First-principles data

formula, system, functional, remark, result
Σ67 (972)[-111] symmetric tilt grain boundary in fcc Rh, -, LAK + Landauer transport, the same calculation in r2SCAN missed its lab check, specific resistance 0.346 fΩ m²; mean electron reflection probability 44.6 %; Landauer conductance per area 1.291 ×10¹⁵ S/m²
asymmetric 41.0° grain boundary (1 -11 7)/(3 -3 1) (Σ57) in L12 Al3Sc, -, r2SCAN + Landauer transport, this method missed its lab check on pure metals' clean boundaries, specific resistance 2.02 fΩ m²; mean electron reflection probability (incident from the (1 -11 7) grain) 53.5 %; mean electron reflection probability (incident from the (3 -3 1) grain) 52.9 %; Landauer conductance per area 0.2640 ×10¹⁵ S/m²
the bcc Mo(110) / 7 atomic planes of Ta-terminated rock-salt TaN(111) / bcc Mo(110) junction, "listed from the bottom up, matched at 6:5:6 surface cells, strained by up to 0.9%, each crystal's close-packed rows turned from the last one's by 19° then 19°", PBEsol + Landauer transport, the same calculation in r2SCAN missed its lab check on sharp joins of pure metals; an idealized interface, specific resistance 1.94 fΩ m²; mean electron reflection probability 70.4 %; Landauer conductance per area 0.3620 ×10¹⁵ S/m²
the Σ75 (7-51)[11-2] symmetric tilt grain boundary in fcc Al, -, PBEsol + Landauer transport, the same calculation in r2SCAN missed its lab check, specific resistance 0.318 fΩ m²; mean electron reflection probability 31.8 %; Landauer conductance per area 1.000 ×10¹⁵ S/m²
hcp/bcc Ti(0001)/Mo(110) heterointerface, "the lowest in energy of 3 small samples, listed from the bottom up, matched at 14:15 surface cells, strained by up to 0.7%, close-packed rows parallel, with about 50% of the atoms exchanged at random between the two interfacial planes", LDA + Landauer transport, "the same calculation in r2SCAN missed its lab check on sharp joins of pure metals; the mixing is imposed, and needn't be stable; may not be converged; its magnetic state is unsure", specific resistance 2.14 fΩ m²; mean electron reflection probability (incident from the lower Ti) 57.3 %; mean electron reflection probability (incident from the upper Mo) 74.6 %; Landauer conductance per area 0.3089 ×10¹⁵ S/m²
the Σ7 (321)[-111] symmetric tilt grain boundary in fcc Ag, -, r2SCAN + Landauer transport, this method missed its lab check, specific resistance 0.172 fΩ m²; mean electron reflection probability 13.2 %; Landauer conductance per area 0.7679 ×10¹⁵ S/m²
asymmetric 27.8° grain boundary (2 -8 7)/(-10 4 1) (Σ13) in fluorite NiSi2, -, LAK + Landauer transport, the same calculation in r2SCAN missed its lab check on pure metals' clean boundaries, specific resistance 4.64 fΩ m²; mean electron reflection probability (incident from the (2 -8 7) grain) 71.3 %; mean electron reflection probability (incident from the (-10 4 1) grain) 70.3 %; Landauer conductance per area 0.1527 ×10¹⁵ S/m²
hcp Ru(0001) / δ-Ni2Si(010) junction, "listed from the bottom up, matched at 11:2 surface cells, strained by up to 1.8%, each crystal's close-packed rows turned from the last one's by 1°", LAK + Landauer transport, the same calculation in r2SCAN missed its lab check on sharp joins of pure metals; an idealized interface, specific resistance 1.53 fΩ m²; mean electron reflection probability (incident from the lower Ru) 77.3 %; mean electron reflection probability (incident from the upper Ni2Si) 41.0 %; Landauer conductance per area 0.3865 ×10¹⁵ S/m²